Simulation summary

crystal; space group; case; method; result
Cu2LaMgP2; P-3m1, No. 164; -; HSEsol; "density of states within about 0.2 eV of the Fermi level 0.224 states/eV per atom; shear modulus (Hill average) 44.35 GPa; Young's modulus (Hill average) 115.1 GPa; elastic constant C11 217.0 GPa; elastic constant C12 66.77 GPa; elastic constant C13 59.71 GPa"
SnCd2SiSb4; I-42m, No. 121; -; SG4; density of states within about 0.2 eV of the Fermi level 0.144 states/eV per atom
Si3CSn2; Imm2, No. 44; (100) plane strained biaxially by +1.5%, remaining dimensions unchanged; DFT-PBEsol; "density of states within about 0.2 eV of the Fermi level 0.195 states/eV per atom; energy relative to the unstrained cell 5.406 meV/atom; mean in-plane stress, positive in tension 2.756 GPa"
Pt2ZrLaGe2; P-3m1, No. 164; -; DFT-PBEsol; "density of states within about 0.2 eV of the Fermi level 0.496 states/eV per atom; shear modulus (Hill average) 53.61 GPa; Young's modulus (Hill average) 141.2 GPa; elastic constant C11 248.5 GPa; elastic constant C12 116.2 GPa; elastic constant C13 81.12 GPa"
Nb2TaN; Cmmm, No. 65; constrained to the TaCr2N lattice; MS1; "density of states within about 0.2 eV of the Fermi level 0.513 states/eV per atom; mean Fermi velocity 5.115 10⁵ m/s"
In3Y; I4/mmm, No. 139; -; HSEsol; "density of states within about 0.2 eV of the Fermi level 0.441 states/eV per atom; mean Fermi velocity 8.837 10⁵ m/s"
AlCuNb2; I4/mmm, No. 139; -; MS-B86bl; "density of states within about 0.2 eV of the Fermi level 0.525 states/eV per atom; mean Fermi velocity 4.848 10⁵ m/s"
Ca2LaO2; R-3m; -; HSE12; density of states within about 0.2 eV of the Fermi level 0.306 states/eV per atom